Simulation summary

According to r²SCAN-L, LiCdTi2Al2Ga2 (space group Fmm2) has a density of electronic states g(E) within roughly 0.4 eV on either side of the Fermi level of 0.382 states/eV per atom.

According to GGA-PBEsol, CoAg2Cu (space group Cm) has a density of electronic states g(E) within roughly 0.4 eV on either side of the Fermi level of 0.733 states/eV per atom, a spin polarization around the Fermi energy of -60.25 % and a maximum atom-resolved spin moment of 1.729 μB.